orthorhombic Rb2MnGe2O6 in C222_1 / PBE+U / magnetic moment: 0.46 μ_B/atom
cubic MoCoSi in F-43m, -1% biaxial strain in the (001) plane / DFT-PBE / magnetic moment: 0.23 μ_B/atom
eta carbide (Fe2C), spins alternating (100) planes / DFT-PBE / magnetic moment: 0.00 μ_B/atom [experimental value: Fe2C (ε): saturation moment per atom 1.15 μB]
rhombohedral TiYSc2O6 in R32, at 5 GPa / mBJ / magnetic moment: 0.10 μ_B/atom
cubic SrVO3 in Pm-3m, spins alternating (001) planes / DFT-PBE (remark: doubtful) / magnetic moment: 0.00 μ_B/atom
tetragonal Cs6CoZnCl10 in I-42m, -0.8% uniaxial strain along [110] / revPBE / magnetic moment: 0.17 μ_B/atom
orthorhombic MnFe2Pt3Ni6 in Pmm2, +2.4% biaxial strain in the (100) plane / AM05 / magnetic moment: 1.18 μ_B/atom
Ba2TiRuO6 in P4/mmm, at 2 GPa / DFT-PBE (remark: doubtful) / magnetic moment: 0.07 μ_B/atom
MnPdPtCo in P4mm / TPSS / magnetic moment: 1.39 μ_B/atom
VSn2PtS8, atomically thin sheet, +1.6% biaxial strain in its plane / DFT (LDA) / magnetic moment: 0.08 μ_B/atom
cubic CoGe in Pm-3m, on the lattice of RuGe / DFT-HSE06 / magnetic moment: 0.62 μ_B/atom
hcp Ni in P6_3/mmc, -0.8% biaxial strain in the (11-20) plane / DFT-PBEsol / magnetic moment: 0.62 μ_B/atom [experimental value: unstrained Ni (Fm-3m): saturation moment per atom 0.606 μB (at absolute zero)]
tetragonal RbCuVN2 in P-4m2 / r2SCAN+rVV10 / magnetic moment: 0.20 μ_B/atom
rhombohedral Eu4YGa15 in R-3m / PBE+U / magnetic moment: 0.00 μ_B/atom
cubic Co in Im-3m / DFT-r2SCAN / magnetic moment: 1.98 μ_B/atom [experimental value: saturation moment per atom 1.41 μB (bcc)]
antiperovskite Fe3GaC, spins ferromagnetic / DFT-r2SCAN / magnetic moment: 1.08 μ_B/atom